Relaxed structures from a DFT study of these cases:
- an O vacancy with added H near the interface of Al2O3 on As-terminated In0.5Ga0.5As(001)
- an O vacancy near the interface of Al2O3 on As-terminated In0.5Ga0.5As(001)

They can include metastable forms and reference structures, such as a clean host or a free molecule. Learned potentials proposed many of the starting structures, and made any amorphous part.

A periodic cell (Al58As56Ga24H5In24O80, net moment 1 μB), relaxed in r2SCAN:
247
Lattice="11.849 0 0 0 11.7451 0 -0.5169 -0.4714 31.2563" pbc="T T T"
As 0.943 0.71 0.23
As 7.95 2.063 0.233
As 4.137 4.683 0.189
As 8.128 7.719 0.259
As 10.649 4.789 0.389
H 5.244 5.706 0.393
As 0.667 6.463 0.482
As 3.491 9.33 0.633
As 9.62 9.674 0.638
In 11.813 2.724 1.57
In 5.808 8.692 1.564
Ga 2.665 11.436 1.609
Ga 8.538 -0.023 1.743
In 5.73 2.908 1.68
Ga 2.628 5.679 1.895
Ga 9.018 5.897 1.852
In 11.708 8.569 1.883
As 4.127 1.263 3.012
As 10.1 1.348 3.112
As 7.402 4.377 3.109
As 4.201 7.149 3.177
As 7.279 10.136 3.212
As 1.437 4.077 3.297
As 1.413 10.09 3.303
As 10.155 7.239 3.507
Ga 8.707 2.789 4.579
In 5.679 11.622 4.645
Ga 2.871 2.679 4.673
In 5.734 5.676 4.69
Ga 2.83 8.596 4.675
In 11.607 11.575 4.668
In 11.741 5.603 4.78
Ga 8.679 8.703 4.767
As 1.453 1.24 6.122
As 7.353 1.311 6.083
As 4.156 10.1 6.144
As 4.201 4.148 6.161
As 10.052 4.177 6.159
As 1.486 7.134 6.17
As 7.323 7.17 6.157
As 10.073 10.124 6.202
In 11.71 2.722 7.594
Ga 2.829 5.643 7.599
Ga 8.708 5.696 7.607
In 5.755 8.64 7.635
In 11.702 8.604 7.625
Ga 2.789 11.532 7.628
Ga 8.704 11.599 7.599
In 5.795 2.716 7.653
As 4.178 1.24 9.103
As 10.106 1.262 9.059
As 1.45 4.202 9.064
As 7.368 4.229 9.099
As 4.185 7.104 9.059
As 10.086 7.14 9.092
As 1.449 10.065 9.11
As 7.373 10.112 9.074
Ga 2.812 2.739 10.536
Ga 8.768 2.746 10.505
In -0.168 5.641 10.549
Ga 2.837 8.553 10.528
In 5.737 5.658 10.589
Ga 8.726 8.641 10.555
In -0.162 11.547 10.562
In 5.79 11.528 10.591
As 1.439 1.304 12.001
As 7.41 1.315 11.985
As 10.126 4.128 12.025
As 1.471 7.083 11.985
As 7.335 7.161 12.008
As 4.232 9.974 12.002
As 10.1 10.095 12.047
As 4.168 4.155 12.074
Ga 2.856 11.519 13.324
Ga 8.696 5.626 13.367
In -0.086 8.592 13.426
Ga 8.765 -0.094 13.49
In 5.822 2.696 13.535
Ga 2.762 5.611 13.525
In -0.118 2.72 13.596
In 5.795 8.567 13.625
As 10.126 7.027 14.741
As 1.479 10.168 14.801
As 4.229 1.103 14.856
As 7.447 10.186 14.935
As 7.364 4.267 14.973
As 4.077 7.06 15.026
As 10.151 1.276 15.12
As 1.462 4.155 15.14
Ga 9.017 8.701 16.139
Ga 2.789 8.757 16.337
Ga 2.858 2.433 16.415
Ga 8.744 2.862 16.466
In 5.667 5.587 16.537
In 11.533 5.639 16.456
In 5.636 11.338 16.519
In -0.061 11.444 16.545
As 7.248 7.525 17.394
As 0.717 7.857 17.49
H 8.435 0.276 17.764
As 2.068 0.573 17.833
As 7.32 1.301 17.77
As 4.533 3.49 17.857
As 10.685 9.431 17.85
As 4.215 9.746 18.086
As 9.887 4.47 18.162
H 1.059 7.634 18.949
Al 8.444 6.399 19.157
Al 2.917 4.048 19.45
Al 6.126 8.14 19.504
O 9.572 -0.243 19.755
Al -0.298 3.813 19.846
O 1.296 4.728 19.761
O -0.061 2.022 20.005
O 6.803 6.318 19.98
Al 1.527 1.135 20.116
O 6.806 9.683 20.092
Al 7.446 1.731 20.192
O 9.396 7.371 20.2
O 4.559 0.481 20.281
Al 10.351 1.064 20.509
Al 8.302 10.609 20.491
Al 4.487 2.116 20.643
O 9.09 2.358 20.555
O 2.674 2.572 20.646
O 3.737 5.241 20.578
O 6.137 2.842 20.707
Al 5.609 10.95 20.705
Al 5.365 5.95 20.928
O 7.159 0.165 21.022
O 5.052 7.705 20.96
Al 2.01 5.895 21.054
O 1.167 -0.048 21.327
O 2.468 7.565 21.405
O 10.975 4 21.558
Al 9.957 8.178 21.583
O 0.269 6.448 21.679
H 8.641 4.879 21.793
O 9.116 9.792 21.834
O -0.277 8.983 21.885
Al 3.866 8.514 22.041
O 4.665 10.167 22.043
Al 9.286 3.334 22.053
O 10.476 0.737 22.279
O 4.373 2.739 22.434
Al 6.134 3.381 22.449
O 6.217 5.205 22.359
Al 1.014 7.884 22.44
Al 0.696 10.453 22.389
O 1.886 4.789 22.494
Al 0.087 5.015 22.645
O 7.759 2.606 22.693
Al 2.657 3.228 22.691
Al 7.862 5.934 22.891
O 9.246 7.125 22.919
O 2.028 9.428 22.996
Al 9.73 10.786 23.179
O 1.191 2.443 23.289
Al 11.382 1.819 23.36
Al 4.775 11.049 23.61
O 5.866 0.807 23.743
O 10.096 3.018 23.685
O 4.041 7.769 23.709
O 11.418 10.749 23.822
O 8.476 0.001 23.982
Al 7.478 1.455 23.992
O 3.511 0.568 24.133
O 7.055 7.103 24.193
O 1.163 7.411 24.154
O 6.026 3.242 24.289
O 11.397 5.21 24.342
Al 4.607 2.006 24.424
O 8.271 4.897 24.382
O 6.122 10.06 24.371
O 9.059 9.422 24.487
O 3.179 3.329 24.594
Al 8.803 7.701 24.572
Al 2.571 8.61 24.61
Al 5.356 7.235 24.754
Al 9.913 4.324 24.912
O 3.759 10.013 24.869
Al 7.725 10.435 24.948
O -0.042 1.406 25.034
Al 6.634 4.67 25.108
Al 1.51 2.414 25.201
O 5.077 5.537 25.265
Al 0.768 6.132 25.338
Al -0.146 -0.284 25.412
Al 3.011 -0.258 25.689
O 7.879 1.678 25.78
Al 3.564 4.648 25.789
O 2.434 5.929 25.928
O 9.569 6.985 25.93
O 1.352 10.744 25.933
Al 5.322 9.884 25.996
O 0.957 3.699 26.237
O 2.435 1.33 26.296
O 4.921 2.005 26.251
O 5.318 8.123 26.299
O 2.255 8.461 26.365
O 10.291 0.041 26.48
O 9.826 3.471 26.45
Al 9.509 1.677 26.592
O 7.127 10.256 26.588
Al 6.541 2.345 26.75
O 6.799 4.11 26.743
O 0.272 6.739 26.933
O 4.424 11.151 26.882
Al 10.544 7.579 27.25
O 11.137 9.27 27.269
O 3.493 3.88 27.435
Al 1.133 9.57 27.364
Al 3.494 2.06 27.536
Al 2.129 6.991 27.494
Al 1.094 3.668 27.973
Al 5.195 7.632 28.028
Al 10.62 10.842 27.998
O 3.828 6.537 28.241
Al 9.68 3.71 28.311
Al 6.745 4.864 28.336
O 8.43 8.459 28.344
Al 7.699 10.014 28.255
O 9.37 1.931 28.365
O 6.89 2.023 28.413
O 6.583 6.6 28.41
O 0.463 11.153 28.367
O 1.849 2.152 28.629
Al 4.747 11.231 28.648
O 11.343 4.116 28.672
O 1.676 5.311 28.689
O 1.752 8.454 28.689
O 9.046 11.114 28.733
O 8.45 4.917 28.758
O 10.324 6.761 28.837
O 4.697 9.169 28.768
O 4.447 1.352 28.899
Al 3.613 4.9 28.967
O 6.545 11.168 29.002
Al 8.434 6.861 29.1
Al 7.988 0.805 29.201
O 5.417 4.108 29.201
O 2.971 11.043 29.182
Al -0.092 5.748 29.326
Al 1.554 0.474 29.354
Al 3.06 9.279 29.588
Al 5.667 2.367 29.697
H 9.536 9.399 30.466

A periodic cell (Al58As56Ga24H5In24O80, net moment 1 μB), relaxed in r2SCAN:
247
Lattice="11.849 0 0 0 11.7451 0 -0.5169 -0.4714 31.2563" pbc="T T T"
As 0.921 0.698 0.2
As 4.118 4.681 0.187
As 8.109 7.697 0.242
As 7.986 2.057 0.257
As 10.621 4.764 0.384
H 5.239 5.685 0.41
As 0.648 6.45 0.52
As 3.468 9.315 0.62
As 9.601 9.66 0.636
In 11.787 2.702 1.565
In 5.713 2.884 1.65
In 5.785 8.682 1.562
Ga 2.638 11.425 1.595
Ga 8.547 11.716 1.734
Ga 8.979 5.876 1.836
Ga 2.614 5.675 1.9
In 11.674 8.566 1.894
As 4.096 1.257 2.999
As 10.088 1.339 3.125
As 7.367 4.359 3.098
As 4.178 7.147 3.178
As 7.264 10.133 3.197
As 1.411 4.065 3.288
As 1.388 10.089 3.298
As 10.111 7.221 3.499
Ga 8.681 2.785 4.571
In 5.65 11.613 4.625
Ga 2.839 2.672 4.671
In 5.706 5.666 4.685
Ga 2.803 8.595 4.671
In 11.586 11.569 4.678
In 11.705 5.59 4.768
Ga 8.638 8.694 4.763
As 1.419 1.244 6.131
As 7.311 1.312 6.069
As 4.121 10.105 6.136
As 4.158 4.153 6.159
As 10.011 4.176 6.154
As 1.443 7.135 6.153
As 7.274 7.173 6.161
As 10.029 10.124 6.199
In 5.755 2.717 7.641
In 11.663 2.726 7.591
Ga 2.779 5.652 7.594
Ga 8.665 5.694 7.594
In 11.657 8.6 7.612
In 5.705 8.65 7.638
Ga 2.758 11.534 7.621
Ga 8.656 11.607 7.593
As 4.134 1.25 9.098
As 10.046 1.28 9.063
As 1.393 4.219 9.062
As 7.316 4.238 9.094
As 4.115 7.127 9.064
As 10.033 7.139 9.074
As 1.401 10.071 9.094
As 7.32 10.132 9.077
Ga 2.766 2.755 10.514
Ga 8.705 2.765 10.515
In 11.61 5.648 10.543
Ga 2.753 8.565 10.54
Ga 8.683 8.648 10.527
In 11.641 11.556 10.537
In 5.681 5.678 10.569
In 5.741 11.557 10.6
As 1.375 1.331 11.976
As 7.351 1.349 12.018
As 10.056 4.154 12.049
As 1.353 7.11 12.009
As 7.282 7.181 11.987
As 4.16 10.001 11.995
As 10.063 10.091 12.013
As 4.098 4.187 12.052
Ga 2.775 -0.197 13.302
Ga 8.764 -0.093 13.439
Ga 8.625 5.667 13.381
In 5.772 2.792 13.539
Ga 2.662 5.615 13.488
In -0.198 8.612 13.491
In -0.178 2.727 13.59
In 5.729 8.58 13.588
As 4.123 1.204 14.799
As 9.944 7.103 14.844
As 1.418 10.201 14.821
As 7.401 10.215 14.866
As 7.285 4.374 15.032
As 3.986 7.064 14.955
As 10.119 1.247 15.102
As 1.377 4.184 15.147
Ga 8.772 8.738 16.294
Ga 2.841 8.824 16.288
In 5.623 11.482 16.347
Ga 2.76 2.454 16.436
Ga 8.729 2.886 16.378
In 11.524 5.773 16.436
In 5.518 5.671 16.577
In -0.098 11.466 16.605
As 6.571 7.941 17.521
As 0.731 7.951 17.506
H 8.424 0.284 17.726
As 7.321 1.33 17.698
As 2.103 0.525 17.824
As 4.52 3.478 17.816
As 10.609 9.425 17.923
As 4.661 9.577 17.891
As 9.957 4.55 18.214
H 1.035 7.621 18.956
Al 2.967 4.023 19.458
O 1.385 4.773 19.781
Al 8.658 5.778 19.846
O 6.905 5.889 19.833
O 9.689 -0.234 19.854
O 0.001 2.145 19.869
Al -0.23 3.923 19.869
Al 6.913 7.887 19.906
Al 1.526 1.17 20.063
Al 7.459 1.775 20.088
O 6.967 9.654 20.202
O 4.529 0.414 20.337
Al 10.441 1.184 20.389
O 9.086 2.427 20.419
O 8.769 7.505 20.395
O 3.814 5.217 20.586
Al 8.36 10.711 20.565
Al 5.64 10.875 20.598
Al 4.502 2.051 20.696
O 2.715 2.568 20.673
O 6.143 2.824 20.703
O 7.15 0.218 20.924
Al 5.491 5.749 20.86
Al 2.123 5.921 21.066
O 5.485 7.518 21.1
O 0.967 0.019 21.259
O 2.639 7.601 21.422
O 11.022 4.037 21.601
H 8.703 5.076 21.568
O 0.377 6.488 21.623
Al 9.862 8.223 21.627
O -0.34 8.957 21.878
O 9.09 9.822 21.933
Al 4.182 8.352 22
O 4.762 10.07 22.008
Al 9.525 2.945 22.112
O 10.494 1.326 22.174
Al 0.596 10.494 22.336
O 6.313 5.116 22.364
Al 1.088 7.948 22.399
O 4.437 2.718 22.468
Al 6.234 3.305 22.453
O 1.955 4.822 22.509
Al 0.15 5.083 22.648
O 7.876 2.548 22.693
Al 2.737 3.265 22.723
Al 7.897 5.921 22.901
O 9.299 7.135 22.975
O 1.878 9.517 23.039
O 1.298 2.475 23.345
Al 9.634 10.54 23.419
Al -0.363 1.948 23.459
Al 4.811 11.012 23.573
O 5.919 0.768 23.73
O 4.105 7.767 23.706
O 11.316 10.932 23.744
O 10.177 3.1 23.836
O 8.478 -0.053 24.035
Al 7.512 1.447 24.037
O 3.561 0.556 24.113
O 1.254 7.385 24.09
O 7.079 7.101 24.191
O 6.145 3.164 24.292
O -0.386 5.277 24.341
Al 4.665 1.977 24.432
O 8.312 4.916 24.374
O 6.127 10.027 24.399
O 3.271 3.34 24.619
Al 2.578 8.642 24.56
O 9.021 9.354 24.644
Al 8.796 7.613 24.651
Al 5.383 7.204 24.776
O 3.769 10.01 24.836
Al 9.973 4.435 24.995
Al 7.676 10.434 25.05
O 0.046 1.457 25.096
Al 6.691 4.62 25.112
Al 1.604 2.448 25.236
O 5.142 5.495 25.248
Al 0.864 6.15 25.317
Al -0.126 -0.226 25.401
Al 3.029 -0.259 25.664
O 7.926 1.662 25.815
Al 3.625 4.649 25.822
O 2.519 5.953 25.927
O 1.353 10.75 25.87
O 9.611 6.86 25.958
Al 5.282 9.852 26.013
O 1.031 3.742 26.245
O 2.498 1.329 26.296
O 4.978 1.985 26.257
O 5.315 8.094 26.306
O 2.269 8.477 26.323
O 10.31 0.061 26.462
O 9.853 3.522 26.511
Al 9.554 1.721 26.623
O 7.075 10.23 26.656
Al 6.585 2.329 26.79
O 6.842 4.094 26.756
O 0.328 6.756 26.89
O 4.407 11.133 26.884
O 11.145 9.258 27.231
Al 10.599 7.544 27.256
Al 1.147 9.574 27.324
O 3.542 3.878 27.454
Al 2.164 7.008 27.489
Al 3.537 2.056 27.556
Al 1.133 3.683 27.987
Al 5.22 7.628 28.048
Al 10.635 10.833 27.976
Al 6.776 4.864 28.35
O 3.851 6.543 28.252
O 8.466 8.448 28.335
Al 7.706 9.997 28.307
O 0.488 11.149 28.32
O 9.416 1.933 28.395
Al 9.718 3.716 28.385
O 6.611 6.6 28.391
O 6.929 2.022 28.451
O 1.88 2.149 28.618
O -0.457 4.108 28.707
O 1.702 5.33 28.691
O 1.776 8.471 28.653
O 9.063 11.109 28.714
Al 4.768 11.231 28.657
O 8.477 4.932 28.776
O 10.38 6.75 28.843
O 4.714 9.174 28.763
O 4.491 1.35 28.906
Al 3.644 4.909 28.991
O 6.562 11.162 29.044
Al 8.47 6.856 29.115
Al 8.025 0.802 29.238
O 5.449 4.114 29.215
O 2.99 11.053 29.187
Al 1.563 0.47 29.345
Al -0.051 5.734 29.384
Al 3.069 9.288 29.585
Al 5.695 2.374 29.737
H 9.549 9.386 30.473

A periodic cell (Al58As56Ga24H5In24O80, charge -1), relaxed in r2SCAN:
247
Lattice="11.849 0 0 0 11.7451 0 -0.5169 -0.4714 31.2563" pbc="T T T"
As 3.912 4.649 0.051
As 0.984 0.579 0.284
As 8.191 7.612 0.308
As 8.763 1.642 0.439
As 10.632 4.674 0.415
H 5.204 5.354 0.404
As 0.619 6.371 0.507
As 3.578 9.334 0.621
As 9.739 9.505 0.687
In 6.333 2.516 1.208
In 5.889 8.628 1.543
In 11.688 2.538 1.567
Ga 2.823 11.462 1.633
Ga 2.62 5.61 1.837
Ga 9.057 5.769 1.917
In -0.027 8.487 1.908
Ga 8.854 11.515 1.906
As 4.383 1.303 2.874
As 7.458 4.169 3.032
As 4.248 7.07 3.127
As 1.454 3.963 3.233
As 1.534 10.04 3.297
As 7.367 10.032 3.256
As 10.269 1.202 3.389
As 10.231 7.159 3.521
Ga 3.018 2.637 4.536
Ga 8.785 2.723 4.618
In 5.815 5.549 4.564
Ga 2.922 8.529 4.647
In 5.734 11.584 4.579
In -0.027 5.502 4.75
Ga 8.738 8.601 4.779
In -0.043 11.448 4.822
As 1.636 1.22 6.131
As 7.393 1.24 6.091
As 4.265 4.109 6.119
As 1.542 7.078 6.142
As 7.361 7.053 6.126
As 4.229 10.063 6.126
As 10.116 4.14 6.188
As 10.129 10.026 6.238
In -0.052 2.658 7.535
Ga 2.891 5.602 7.548
In 5.84 2.674 7.612
Ga 8.764 5.651 7.602
In -0.089 8.517 7.618
In 5.812 8.575 7.565
Ga 2.897 11.499 7.632
Ga 8.754 11.544 7.577
As 10.156 1.235 9.028
As 1.5 4.171 9.03
As 4.221 7.085 9.031
As 7.397 10.063 9.047
As 4.242 1.234 9.131
As 7.405 4.187 9.093
As 10.118 7.102 9.115
As 1.496 10.027 9.092
Ga 2.854 2.747 10.51
Ga 8.814 2.711 10.474
In -0.126 5.585 10.512
In 5.78 5.653 10.538
Ga 2.867 8.524 10.497
Ga 8.74 8.62 10.521
In -0.137 11.508 10.512
In 5.845 11.5 10.567
As 1.44 1.31 11.942
As 7.453 1.295 11.987
As 10.141 4.116 12.021
As 1.481 7.056 11.969
As 7.352 7.155 12.002
As 4.248 9.97 11.978
As 10.08 10.1 12.018
As 4.187 4.204 12.058
Ga 2.846 11.534 13.236
Ga 8.715 5.625 13.349
In -0.153 8.54 13.337
Ga 8.771 -0.116 13.503
In 5.872 2.761 13.454
Ga 2.789 5.646 13.525
In -0.104 2.702 13.553
In 5.809 8.58 13.591
As 1.386 10.179 14.645
As 4.255 1.147 14.715
As 10.102 7.031 14.769
As 7.36 4.319 14.976
As 4.067 7.149 15.041
As 7.454 10.164 14.976
As 10.161 1.296 15.133
As 1.479 4.128 15.112
Ga 8.963 8.639 16.236
Ga 2.733 8.911 16.208
Ga 2.959 2.447 16.306
Ga 8.72 2.882 16.437
In -0.251 5.658 16.41
In 5.629 11.449 16.414
In 5.636 5.647 16.531
In -0.115 11.349 16.451
As 0.761 7.88 17.443
As 7.144 7.574 17.526
H 8.407 0.329 17.787
As 2.061 0.509 17.772
As 7.298 1.364 17.773
As 4.556 3.532 17.785
As 10.7 9.392 17.892
As 3.726 10.377 17.94
As 9.985 4.495 18.165
H 1.171 7.652 18.885
Al 8.453 6.239 19.068
Al 2.953 4.048 19.404
O 9.595 -0.174 19.746
O 1.346 4.748 19.749
O -0.036 2.045 19.918
Al -0.238 3.844 19.872
O 6.91 5.959 19.966
Al 6.839 7.966 19.953
Al 1.534 1.113 20.088
O 6.826 9.745 20.115
Al 7.414 1.824 20.196
O 8.757 7.635 20.297
O 4.499 0.458 20.381
O 2.69 2.531 20.444
Al 10.358 1.144 20.502
O 9.07 2.432 20.55
O 3.774 5.247 20.539
Al 8.294 10.739 20.482
Al 4.422 2.093 20.738
O 6.057 2.859 20.736
Al 5.612 10.963 20.74
Al 5.442 5.812 20.887
O 7.129 0.249 20.996
Al 2.075 5.924 21.032
O 5.379 7.601 21.069
O 1.065 -0.035 21.292
O 2.578 7.604 21.391
O 11.012 4.003 21.577
O 0.326 6.477 21.571
Al 9.781 8.293 21.613
O 11.468 8.97 21.827
H 8.675 4.908 21.895
O 9.043 9.925 21.864
Al 4.074 8.402 22.025
Al 9.27 3.34 22.097
O 4.693 10.115 22.052
O 10.446 0.866 22.276
O 4.288 2.811 22.444
O 6.2 5.172 22.41
Al 1.02 7.944 22.36
Al 0.562 10.481 22.378
Al 6.091 3.369 22.495
O 1.916 4.87 22.505
Al 0.1 5.095 22.625
O 7.727 2.616 22.714
Al 2.67 3.368 22.923
O 9.187 7.177 22.925
Al 7.811 5.929 22.979
O 1.869 9.486 23.013
Al 9.616 10.88 23.246
O 1.176 2.55 23.333
Al 11.365 1.911 23.373
Al 4.712 11.06 23.623
O 5.796 0.839 23.747
O 10.062 3.075 23.723
O 4.038 7.77 23.712
O 11.304 10.789 23.812
O 1.159 7.387 24.05
O 8.4 0.114 24.058
Al 7.367 1.559 24.106
O 3.462 0.6 24.159
O 7.009 7.161 24.174
O 6.015 3.2 24.33
O 11.347 5.271 24.302
O 6.066 10.121 24.402
O 8.211 4.914 24.464
O 8.958 9.507 24.486
Al 4.573 1.994 24.559
Al 8.722 7.782 24.581
Al 2.504 8.64 24.567
O 3.187 3.38 24.683
Al 5.329 7.223 24.786
O 3.689 10.031 24.848
O -0.059 1.411 25.004
Al 9.891 4.368 24.96
Al 7.646 10.528 25.015
Al 6.608 4.597 25.223
Al 1.428 2.435 25.26
O 5.079 5.523 25.321
Al 0.731 6.185 25.288
Al -0.228 -0.257 25.417
Al 2.94 -0.242 25.702
O 7.729 1.671 25.931
Al 3.531 4.707 25.886
O 2.384 5.971 25.888
O 9.477 7.049 25.924
O 1.278 10.791 25.926
Al 5.252 9.899 26.02
O 0.852 3.746 26.226
O 2.387 1.364 26.301
O 5.268 8.14 26.292
O 2.156 8.503 26.316
O 4.871 2.064 26.355
O 10.219 0.107 26.477
O 9.756 3.489 26.477
O 7.038 10.275 26.631
Al 9.39 1.71 26.666
O 0.193 6.82 26.829
O 6.761 4.073 26.855
O 4.356 11.185 26.868
Al 6.453 2.321 27.033
Al 10.487 7.619 27.232
O 11.055 9.322 27.232
Al 1.055 9.62 27.357
O 3.313 3.93 27.491
Al 2.028 7.04 27.472
Al 3.356 2.113 27.598
Al 1.031 3.748 27.97
Al 5.135 7.665 28.03
Al 10.53 10.877 27.997
O 3.741 6.602 28.166
Al 7.608 10.057 28.307
O 9.249 1.984 28.407
Al 9.609 3.742 28.386
Al 6.673 4.906 28.419
O 6.519 6.645 28.423
O 8.346 8.504 28.39
O 0.373 11.194 28.354
O 1.711 2.179 28.619
O 1.541 5.451 28.625
O 6.761 2.109 28.739
O 11.278 4.161 28.681
O 1.68 8.502 28.661
O 4.634 9.213 28.726
O 8.959 11.152 28.701
Al 4.661 11.29 28.654
O 8.391 4.974 28.796
O 10.285 6.81 28.818
O 4.32 1.388 28.896
Al 3.501 5.035 29.026
O 6.45 11.223 29.04
Al 8.387 6.902 29.133
O 2.881 11.059 29.144
O 5.259 4.227 29.164
Al 1.463 0.491 29.379
Al 7.92 0.82 29.365
Al -0.169 5.784 29.378
Al 3.002 9.304 29.576
Al 5.323 2.528 29.878
H 9.567 9.363 30.515

A periodic cell (Al58As56Ga24H5In24O80, charge -1), relaxed in r2SCAN:
247
Lattice="11.849 0 0 0 11.7451 0 -0.5169 -0.4714 31.2563" pbc="T T T"
As 0.89 0.698 0.236
As 7.942 2.127 0.151
As 4.138 4.71 0.203
As 8.108 7.733 0.259
As 10.636 4.82 0.405
H 5.247 5.736 0.381
As 0.669 6.497 0.523
As 3.441 9.328 0.65
As 9.609 9.697 0.629
In 11.794 2.741 1.568
In 5.741 2.916 1.632
In 5.781 8.722 1.566
Ga 2.637 11.454 1.615
Ga 8.537 0.027 1.696
Ga 2.632 5.711 1.904
Ga 8.993 5.914 1.861
In 11.69 8.608 1.894
As 4.122 1.29 2.995
As 10.081 1.38 3.116
As 7.384 4.385 3.107
As 4.195 7.179 3.194
As 7.283 10.169 3.188
As 1.432 4.096 3.291
As 1.398 10.118 3.324
As 10.136 7.263 3.509
Ga 8.697 2.818 4.591
In 5.674 11.644 4.628
Ga 2.865 2.703 4.67
In 5.731 5.696 4.695
Ga 2.822 8.626 4.693
In 11.589 11.612 4.678
In 11.73 5.623 4.774
Ga 8.659 8.73 4.768
As 1.444 1.273 6.127
As 7.338 1.333 6.085
As 4.153 10.135 6.15
As 4.19 4.174 6.166
As 10.045 4.206 6.169
As 1.471 7.157 6.173
As 7.314 7.193 6.167
As 10.056 10.151 6.207
In 11.705 2.755 7.606
Ga 2.82 5.673 7.608
Ga 8.704 5.723 7.621
In 11.692 8.635 7.63
In 5.749 8.672 7.641
Ga 2.784 11.57 7.634
Ga 8.69 11.627 7.609
In 5.788 2.745 7.659
As 4.173 1.273 9.116
As 10.094 1.295 9.069
As 1.446 4.234 9.08
As 7.364 4.253 9.111
As 4.172 7.144 9.066
As 10.079 7.171 9.104
As 1.437 10.106 9.11
As 7.365 10.14 9.09
Ga 8.754 2.766 10.532
Ga 2.824 8.604 10.532
Ga 2.816 2.776 10.554
In -0.173 5.675 10.564
In 5.733 5.694 10.587
Ga 8.726 8.672 10.573
In -0.176 11.581 10.576
In 5.782 11.56 10.611
As 1.436 1.331 12.007
As 7.401 1.334 12.023
As 10.121 4.157 12.038
As 1.454 7.148 11.984
As 7.329 7.19 12.014
As 4.221 10.01 12.021
As 4.168 4.208 12.081
As 10.093 10.127 12.07
Ga 2.849 -0.187 13.355
Ga 8.693 5.659 13.38
Ga 8.746 -0.093 13.534
Ga 2.757 5.689 13.502
In -0.089 8.64 13.469
In 5.804 2.738 13.556
In -0.107 2.756 13.605
In 5.796 8.599 13.638
As 10.09 7.087 14.765
As 4.191 1.172 14.877
As 1.504 10.185 14.853
As 7.36 4.313 14.99
As 4.075 7.113 15.041
As 7.431 10.186 14.998
As 10.176 1.276 15.118
As 1.479 4.234 15.098
Ga 8.964 8.673 16.255
Ga 2.784 2.506 16.44
Ga 8.745 2.85 16.412
In -0.271 5.705 16.399
Ga 2.866 8.818 16.43
In 5.578 11.361 16.524
In 5.625 5.613 16.56
In -0.025 11.47 16.602
As 7.187 7.5 17.517
As 0.76 7.882 17.51
As 7.329 1.303 17.72
H 8.447 0.271 17.783
As 2.16 0.574 17.84
As 4.584 3.475 17.822
As 10.705 9.425 17.902
As 10.035 4.43 18.126
As 4.065 10.015 18.201
Al 8.49 6.124 18.994
H 1.067 7.583 18.964
Al 2.989 3.981 19.451
O 1.399 4.724 19.764
O -0.018 2.048 19.853
Al -0.197 3.829 19.858
Al 6.862 7.848 19.924
O 9.666 11.409 19.916
O 6.982 5.844 19.979
Al 1.522 1.117 20.104
Al 7.424 1.728 20.117
O 8.842 7.465 20.231
O 6.899 9.594 20.171
Al 10.413 1.102 20.42
O 9.064 2.344 20.413
O 4.438 0.391 20.463
Al 5.527 10.797 20.541
O 3.824 5.169 20.601
Al 8.29 10.639 20.578
O 2.703 2.549 20.701
Al 4.474 2.024 20.79
O 6.115 2.769 20.767
O 7.074 0.149 20.892
Al 5.51 5.682 20.897
Al 2.121 5.879 21.054
O 5.444 7.46 21.114
O 0.893 -0.032 21.267
O 2.601 7.566 21.411
O 11.102 3.941 21.579
H 8.843 4.552 21.633
O 0.358 6.425 21.61
Al 9.786 8.118 21.552
O 11.423 8.875 21.854
O 8.987 9.691 21.931
Al 4.138 8.308 22.007
O 4.713 10.019 22.017
Al 9.468 2.942 22.098
O 10.444 1.286 22.192
Al 0.482 10.431 22.317
O 6.349 5.032 22.393
Al 1.036 7.904 22.366
O 4.41 2.695 22.533
Al 6.227 3.215 22.539
O 1.982 4.826 22.523
Al 0.171 5.013 22.641
Al 8.082 5.545 22.608
O 7.845 2.405 22.734
Al 2.713 3.257 22.755
O 9.078 7.015 22.865
O 1.799 9.495 23.001
O 1.247 2.495 23.32
Al 11.446 1.967 23.416
Al 9.548 10.29 23.457
Al 4.745 10.998 23.563
O 4.001 7.756 23.724
O 5.884 0.75 23.769
O 10.158 3.108 23.823
O 11.206 10.77 23.754
Al 7.54 1.259 24.029
O 8.422 -0.274 24.091
O 3.521 0.56 24.125
O 1.162 7.405 24.081
O 8.348 4.926 24.289
O -0.395 5.26 24.322
O 6.094 3.244 24.359
O 6.015 9.955 24.404
Al 4.632 1.992 24.453
Al 2.473 8.659 24.544
O 3.175 3.292 24.639
O 6.881 6.835 24.627
Al 8.625 7.298 24.641
O 8.876 9.077 24.623
O 3.671 10.01 24.832
Al 5.156 7.153 24.899
O 0.023 1.372 25.007
Al 9.954 4.444 24.995
Al 6.616 4.883 25.002
Al 7.587 10.204 25.053
Al 1.542 2.391 25.227
O 4.904 5.448 25.275
Al 0.757 6.213 25.32
Al -0.204 -0.288 25.351
Al 2.957 -0.268 25.662
O 7.917 1.652 25.754
Al 3.462 4.596 25.845
O 9.607 6.695 25.938
O 1.28 10.725 25.868
O 2.374 5.916 25.964
Al 5.169 9.828 26.019
O 2.432 1.295 26.32
O 4.917 2.014 26.268
O 0.944 3.641 26.268
O 2.172 8.45 26.312
O 10.277 0.059 26.448
O 5.095 8.098 26.381
O 9.81 3.507 26.498
Al 9.512 1.712 26.593
Al 6.56 2.474 26.605
O 6.829 4.242 26.654
O 6.98 10.108 26.661
O 0.238 6.765 26.922
O 4.329 11.118 26.895
O 11.065 9.242 27.206
Al 10.483 7.524 27.264
Al 1.068 9.548 27.316
O 3.413 3.844 27.487
Al 2.076 6.992 27.501
Al 3.488 2.025 27.558
Al 1.076 3.636 28.001
Al 10.578 10.823 27.95
Al 5.119 7.633 28.108
O 6.883 2.054 28.282
Al 9.65 3.71 28.344
Al 6.719 4.91 28.28
O 3.761 6.533 28.29
O 8.489 8.412 28.292
Al 7.665 9.954 28.292
O 0.423 11.111 28.343
O 9.365 1.917 28.37
O 6.544 6.643 28.434
O 1.818 2.109 28.65
O 11.323 4.072 28.718
O 1.624 5.296 28.716
O 1.72 8.474 28.659
O 9 11.095 28.671
Al 4.715 11.223 28.663
O 8.41 4.926 28.772
O 4.654 9.184 28.831
O 4.455 1.338 28.909
O 10.322 6.721 28.866
Al 3.572 4.89 28.996
O 6.523 11.159 29.002
Al 7.946 0.814 29.119
O 5.399 4.124 29.141
Al 8.432 6.84 29.137
O 2.935 11.058 29.212
Al 1.497 0.447 29.355
Al -0.117 5.697 29.392
Al 5.703 2.39 29.608
Al 2.994 9.298 29.607
H 9.563 9.393 30.462
